First-principles data

Calculations on one impact of a neutral 25 eV Ar atom on adsorbate-free MgO(100) (incident along the normal, aimed at a point 0.1 Å from the highest Mg atom, on a line that passes 0.10 Å from Mg at the top and 0.09 Å from O 2.1 Å below the top, slab at 0 K) with r2SCAN molecular dynamics (remark: not checked against measurements; one trajectory, not a mean) yield an exit angle of the reflected Ar (from the normal) of 8 degrees and a scattering angle of the reflected Ar (from its incident direction) of 172 degrees.